Calculated properties

When LaGaO3 in Imma is calculated with r2SCAN, the shear modulus (Hill average) is 65.16 GPa, the Young's modulus (Hill average) is 175.1 GPa, the Poisson's ratio (Hill average) is 0.344, the longitudinal speed of sound in a polycrystal is 6.149 km/s and the transverse speed of sound in a polycrystal is 3.002 km/s.
We ran SevenNet-0 (machine-learned potential) on NaBaHfNbO6 in F-43m and found that its shear modulus (Hill average) is 80.72 GPa, its Young's modulus (Hill average) is 208.8 GPa, its elastic constant C11 is 330.5 GPa, its elastic constant C12 is 86.91 GPa, its elastic constant C44 is 60.94 GPa and its Poisson's ratio (Hill average) is 0.293.
When rhombohedral Ba2AuO2F in R-3m, rhombohedral is calculated with SevenNet-0 (machine-learned potential), the shear modulus (Hill average) is 8.13 GPa, the Young's modulus (Hill average) is 23.06 GPa, the elastic constant C11 is 66.88 GPa, the elastic constant C12 is 53.68 GPa, the elastic constant C13 is 35.01 GPa and the elastic constant C33 is 52.20 GPa.
We ran HSE06 on NbFeIr2 in P4/mmm (remark: doubtful) and found that its shear modulus (Hill average) is 125.3 GPa, its Young's modulus (Hill average) is 324.8 GPa, its elastic constant C11 is 368.2 GPa, its elastic constant C12 is 196.5 GPa, its elastic constant C13 is 210.2 GPa and its elastic constant C33 is 430.4 GPa.
When tetragonal NbS (niobium(II) sulfide) in P4/nmm, tetragonal is calculated with SevenNet-0 (machine-learned potential), the shear modulus (Hill average) is 29.48 GPa, the Young's modulus (Hill average) is 78.80 GPa, the elastic constant C11 is 137.6 GPa, the elastic constant C12 is 79.00 GPa, the elastic constant C13 is 63.41 GPa and the elastic constant C33 is 80.05 GPa.
We ran Stillinger-Weber (force field) on tetragonal CdHgSe2 in P-4m2, tetragonal and found that its shear modulus (Hill average) is 24.48 GPa, its Young's modulus (Hill average) is 63.56 GPa, its elastic constant C11 is 88.17 GPa, its elastic constant C12 is 29.81 GPa, its elastic constant C13 is 39.73 GPa and its elastic constant C33 is 78.26 GPa.
We ran vdW-DF3-opt2 on cubic Ba2ZnSeO6 in Fm-3m, cubic and found that its shear modulus (Hill average) is 55.49 GPa, its Young's modulus (Hill average) is 145.0 GPa, its elastic constant C11 is 157.8 GPa, its elastic constant C12 is 108.3 GPa, its elastic constant C44 is 94.44 GPa and its Poisson's ratio (Hill average) is 0.306.
When Ta3Ag in Pm-3n is calculated with SevenNet-0 (machine-learned potential), the shear modulus (Hill average) is 36.53 GPa, the Young's modulus (Hill average) is 102.3 GPa, the elastic constant C11 is 246.6 GPa, the elastic constant C12 is 133.3 GPa, the elastic constant C44 is 27.03 GPa and the Poisson's ratio (Hill average) is 0.400.
When monoclinic Zr4Ta4SiGe3 in Pm, monoclinic (fixed Zr4Mo4SiGe3 cell) is calculated with PET-OMAD-S (machine-learned potential), the shear modulus (Hill average) is 94.90 GPa, the Young's modulus (Hill average) is 243.9 GPa, the Poisson's ratio (Hill average) is 0.285, the longitudinal speed of sound in a polycrystal is 5.378 km/s, the transverse speed of sound in a polycrystal is 2.948 km/s and the elastic Debye temperature is 381.2 K.
When CoTeCl in C2/m is calculated with rVV10, the shear modulus (Hill average) is 19.78 GPa, the Young's modulus (Hill average) is 50.57 GPa and the Poisson's ratio (Hill average) is 0.278.
We ran MACE-MPA-0 (machine-learned potential) on trigonal Ir2Ga2Ge in P-3m1, trigonal (remark: doubtful: it relaxed to a cell whose proportions differ from the given one's by over 8%) and found that its shear modulus (Hill average) is 52.04 GPa, its Young's modulus (Hill average) is 141.8 GPa, its elastic constant C11 is 236.8 GPa, its elastic constant C12 is 132.3 GPa, its elastic constant C13 is 145.8 GPa and its elastic constant C33 is 229.9 GPa.
When monoclinic AuRhS2 in P2/c, monoclinic (fixed AuCoS2 cell) is calculated with PET-OMat-S (machine-learned potential), the shear modulus (Hill average) is 34.06 GPa, the Young's modulus (Hill average) is 95.49 GPa, the Poisson's ratio (Hill average) is 0.402, the longitudinal speed of sound in a polycrystal is 4.815 km/s, the transverse speed of sound in a polycrystal is 1.949 km/s and the elastic Debye temperature is 256.3 K.
When tetragonal PbCd2SeTe2 in I4/mmm, tetragonal is calculated with MACE-MPA-0 (machine-learned potential), the shear modulus (Hill average) is 18.94 GPa, the Young's modulus (Hill average) is 49.53 GPa, the elastic constant C11 is 68.93 GPa, the elastic constant C12 is 34.55 GPa, the elastic constant C13 is 26.84 GPa and the elastic constant C33 is 71.43 GPa.
We ran PET-MAD-S 1.6 (machine-learned potential) on monoclinic Ca2AgBiS4 in P2/m, monoclinic and found that its shear modulus (Hill average) is 27.69 GPa, its Young's modulus (Hill average) is 72.32 GPa, its Poisson's ratio (Hill average) is 0.306, its longitudinal speed of sound in a polycrystal is 4.574 km/s, its transverse speed of sound in a polycrystal is 2.418 km/s and its elastic Debye temperature is 282.9 K.
We ran PET-OMAD-S (machine-learned potential) on rhombohedral Sn3Si4C2Ge5 in R3m, rhombohedral and found that its shear modulus (Hill average) is 34.25 GPa, its Young's modulus (Hill average) is 89.41 GPa, its elastic constant C11 is 114.2 GPa, its elastic constant C12 is 52.28 GPa, its elastic constant C13 is 49.86 GPa and its elastic constant C33 is 163.6 GPa.
When orthorhombic HfGeO4 (hafnium germanate) in Cmmm, orthorhombic is calculated with BEEF-vdW, the shear modulus (Hill average) is 110.6 GPa, the Young's modulus (Hill average) is 280.9 GPa, the Poisson's ratio (Hill average) is 0.270, the longitudinal speed of sound in a polycrystal is 6.744 km/s and the transverse speed of sound in a polycrystal is 3.788 km/s.
We ran PET-OMat-S (machine-learned potential) on tetragonal TaPt6Sn in P4/mmm, tetragonal and found that its shear modulus (Hill average) is 60.73 GPa, its Young's modulus (Hill average) is 166.0 GPa, its elastic constant C11 is 291.3 GPa, its elastic constant C12 is 176.7 GPa, its elastic constant C13 is 165.0 GPa and its elastic constant C33 is 273.5 GPa.
We ran PET-MAD-S 1.6 (machine-learned potential) on orthorhombic Pb3MgS4 in Pmn21, orthorhombic and found that its shear modulus (Hill average) is 21.36 GPa, its Young's modulus (Hill average) is 55.84 GPa, its Poisson's ratio (Hill average) is 0.307, its longitudinal speed of sound in a polycrystal is 3.470 km/s, its transverse speed of sound in a polycrystal is 1.830 km/s and its elastic Debye temperature is 207.8 K.
When rhombohedral Cd2Hg2Se3Te in R3m, rhombohedral is calculated with PET-OMat-S (machine-learned potential), the shear modulus (Hill average) is 14.03 GPa, the Young's modulus (Hill average) is 37.68 GPa, the Poisson's ratio (Hill average) is 0.343, the longitudinal speed of sound in a polycrystal is 3.014 km/s, the transverse speed of sound in a polycrystal is 1.474 km/s and the elastic Debye temperature is 155.5 K.
When tetragonal Pb2Sn2STe3 in P4/mmm, tetragonal is calculated with PBEsol, the shear modulus (Hill average) is 28.41 GPa, the Young's modulus (Hill average) is 71.30 GPa, the elastic constant C11 is 83.78 GPa, the elastic constant C12 is 52.27 GPa, the elastic constant C13 is 6.98 GPa and the elastic constant C33 is 136.1 GPa.
When tetragonal Co4Cu in I4/m, tetragonal is calculated with MACE-MPA-0 (machine-learned potential), the shear modulus (Hill average) is 87.05 GPa, the Young's modulus (Hill average) is 224.5 GPa, the elastic constant C11 is 275.0 GPa, the elastic constant C12 is 119.5 GPa, the elastic constant C13 is 142.5 GPa and the elastic constant C33 is 240.7 GPa.
When BaHg2 in Imma is calculated with PET-OMat-S (machine-learned potential), the shear modulus (Hill average) is 5.48 GPa, the Young's modulus (Hill average) is 15.02 GPa, the Poisson's ratio (Hill average) is 0.370, the longitudinal speed of sound in a polycrystal is 1.726 km/s, the transverse speed of sound in a polycrystal is 0.783 km/s and the elastic Debye temperature is 81.64 K.
When K2Li2CuPdS4 in Cm is calculated with MACE-MPA-0 (machine-learned potential), the shear modulus (Hill average) is 9.71 GPa, the Young's modulus (Hill average) is 25.38 GPa, the Poisson's ratio (Hill average) is 0.306, the longitudinal speed of sound in a polycrystal is 3.461 km/s, the transverse speed of sound in a polycrystal is 1.829 km/s and the elastic Debye temperature is 216.2 K.
When cubic Ti3Sn in Pm-3m, cubic (fixed Sc3Sn cell) is calculated with PET-OMat-S (machine-learned potential), the shear modulus (Hill average) is 17.25 GPa, the Young's modulus (Hill average) is 41.87 GPa, the elastic constant C11 is 37.02 GPa, the elastic constant C12 is 18.02 GPa, the elastic constant C44 is 25.72 GPa and the Poisson's ratio (Hill average) is 0.213.